Cl6HgSn [R-3] by SevenNet-l3i5 (machine-learned potential) -> modulus of rigidity (Hill average) 6.16 GPa, Young's modulus (Voigt–Reuss–Hill average) 16.90 GPa, elastic constant C11 30.48 GPa, elastic constant C12 15.63 GPa, elastic constant C13 16.14 GPa, elastic constant C33 43.81 GPa